## monoclinic ordered LiSn0.5Ge0.5Se2 (space group No. 8)
r²SCAN results
E_f: -0.78 eV/atom

## orthorhombic ScRhCuAu intermetallic (space group No. 47)
r²SCAN results
E_f: -0.65 eV/atom

## trigonal RhCu2Al2 intermetallic (space group No. 156)
LDA results
E_f: -0.35 eV/atom

## orthorhombic ordered Sn0.5Ge0.1Si0.4 (space group No. 44)
HSE06 results
E_f: 0.12 eV/atom

## tetragonal LiAu5Al intermetallic (space group No. 123)
PBEsol results
E_f: -0.33 eV/atom

## rhombohedral Sr2CuAl intermetallic (space group No. 160)
r²SCAN+rVV10 results
E_f: -0.13 eV/atom

## cubic Ni3AuIn4 intermetallic (space group No. 229)
PBEsol results
E_f: -0.05 eV/atom

## orthorhombic SnCdS2 (tin cadmium sulfide) (space group No. 47)
rVV10 results
E_f: -0.60 eV/atom